First-principles data

BaSnZr$_2$O$_6$ [I$\bar{4}$2m, no. 121] by PBEsol (remark: doubtful: it includes the strain energy of another functional's geometry) => formation energy -2.9 eV/atom
TiAl$_2$NbCo$_8$ [R3m, no. 160] by r2SCAN (remark: doubtful) => volume 12 Å³/atom
TiW [Cmmm, no. 65], biaxially strained by -2% in the (001) plane by revPBE => density of states within about 0.2 eV of the Fermi level 1.457 states/eV per atom, mean Fermi velocity 3.935 10⁵ m/s, mean in-plane stress, positive in tension -6.875 GPa
delafossite PdCoO$_2$ [R$\bar{3}$m, no. 166] by PBE => volume 11 Å³/atom
MoSiC2 [P63mc], +2% uniaxial strain along [0001], other dimensions held by PBEsol => mean distance to the nearest neighbour 1.943 Å, shortest distance from C to its first shell of neighbours 1.880 Å, longest distance from C to its first shell of neighbours 2.123 Å
Ga$_2$Al$_3$As$_5$ [C2, no. 5] by PBEsol (remark: without LO-TO splitting) => highest zone-center phonon frequency 352 cm-1
KSr$_2$AsCl$_2$ [P$\bar{6}$m2, no. 187] by PBEsol => hole mass (harmonic mean over directions) 0.935 m_e, shear modulus (Hill average) 13.23 GPa, Young's modulus (Hill average) 34.05 GPa, elastic constant C11 49.82 GPa, elastic constant C12 22.60 GPa
TaTi$_3$Si$_4$ [Pmmm, no. 47], external pressure of 4.5 GPa by PET-MAD-S 1.6 (machine-learned potential) => volume 14 Å³/atom
ordered Ba₀.₅Sr₀.₅HfO₃ [#25], pressure: 3 GPa by PBEsol => volume 14 Å³/atom
VSnS$_4$ [P$\bar{3}$m1, no. 164], +2% [1$\bar{1}$00] uniaxial strain, lateral dimensions fixed by PBE+D3(BJ) => mean distance to the nearest neighbour 2.473 Å, shortest distance from S to its first shell of neighbours 2.410 Å, longest distance from S to its first shell of neighbours 2.552 Å
cubic Laves phase SrPd2 [Fd-3m] by r2SCAN => bulk modulus 91 GPa
Fe$_3$Co$_4$PtPd$_4$ [Pmm2, no. 25] by SevenNet-0 (machine-learned potential) (remark: without LO-TO splitting) => highest zone-center phonon frequency 210 cm-1